Q: What does r²SCANh give for CaMg2P2 (P-3m1) (remark: without LO-TO splitting)?
A: The highest zone-center phonon frequency is 330 cm⁻¹.

Task: estimate the r²SCAN+rVV10 result for the (3-10) face of (C2H6)(CH4)(HCl)2(PCl2F) (P-1).
Answer: surface energy 0.10 J/m²

Q: What does r²SCAN+rVV10 give for the (21-30) surface of 4H-GaAs (P63mc)?
A: The surface energy is 0.86 J/m².
Measurements on GaAs (F-43m) find a surface energy of 0.73 J/m² (single crystal, (110) face, indentation bend fracture).

Task: estimate the PBEsol result for NbSe2 (P6_3/mmc).
Answer: bulk modulus 44 GPa
In experiments on it, the bulk modulus is 41 GPa.

Task: estimate the r2SCAN result for Al2SiSe (I-42d).
Answer: lattice thermal conductivity in its best direction at 300 K by the Boltzmann equation in r2SCAN 18.44 W/(m K) and rise in the lattice thermal conductivity in r2SCAN at 300 K with one isotope of each element 4.7 %

Q: What does r2SCAN give for MgHgZnP2 (I4_1/acd)?
A: The net magnetic moment is 0.00 μB per atom.

Q: What does phonons alone in PBEsol, with the spins held in order, at 300 K give for ordered Fe7Ga0.5Al0.5 (Cmmm)?
A: The phonon-limited mean free path of electrons at 300 K is 5.5 nm and the phonon-limited resistivity at 300 K is 28.30 μΩ cm.

Q: What does TASK give for LiBe11NbO13 (P3m1)?
A: The theoretical excess of the least direct gap over the band gap in TASK is 0.60 eV.

Q: What does r2SCAN give for BaLaC4 (C2/m)?
A: The net magnetic moment is 0.00 μB per atom.

Task: estimate the r²SCAN+rVV10 result for CaAs2O6 (P-31m).
Answer: volume 11.4 Å³ per atom

Task: estimate the r²SCAN+rVV10 result for the (010) face of KSbSeS (Cc).
Answer: surface energy 0.22 J/m²

Q: What does r²SCAN+rVV10 give for Li4Pd2GeTe (P-4m2)?
A: The bulk modulus is 66 GPa.

Task: estimate the r²SCAN+U result for CrNbO4 (Pbcn).
Answer: formation energy -2.75 eV per atom

Q: What does r2SCAN give for BiIrSe (P213)?
A: The density is 12.49 g/cm³, the energy above competing phases is -73 meV/atom and the cohesive energy is 4.30 eV/atom.
In experiments on it, the density is 12.82 g/cm³ (pyrite type, 298 K, ordered, X-ray density).

Q: What does r2SCAN give for cubic perovskite CsMgF3?
A: The formation energy is -3.46 eV per atom.

Task: estimate the r²SCAN+rVV10 result for the (110) face of Ca2GeSe3 (Cm).
Answer: surface energy 0.59 J/m²

Q: What does r2SCAN give for the (50-1) face of HfO2 (C2/m)?
A: The surface energy is 1.25 J/m².

Task: estimate the r2SCAN result for scheelite-type SrMoO4 (I41/a).
Answer: bulk modulus 73 GPa
In the lab, it shows a bulk modulus of 73 GPa.

Q: What does r2SCAN give for V5MoSi2 (P-4m2)?
A: The volume is 13.1 Å³ per atom.

Q: What does HSE06 give for orthorhombic ZnSnN2 (Pna2_1)?
A: The theoretical least direct gap is 1.34 eV.

Task: estimate the Meep, on r²SCAN result for Sc2C (P-3m1).
Answer: wire-grid extinction ratio at 248 nm 23.4 dB and wire-grid transmittance at 248 nm 44 %

Task: estimate the r2SCAN result for Y5Ni2Bi (I4/mcm).
Answer: density 6.39 g/cm³, energy above competing phases 24 meV/atom, cohesive energy 4.50 eV/atom and states at Fermi level 0.85 per eV per atom

Q: What does r2SCAN give for Na3Co4As4 (I-43m)?
A: The density is 5.51 g/cm³, the energy above competing phases is -3 meV/atom, the cohesive energy is 3.39 eV/atom and the states at Fermi level is 0.46 per eV per atom.

Q: What does r²SCAN+rVV10 give for the (02-21) surface of Te7S (P3221)?
A: The surface energy is 0.25 J/m².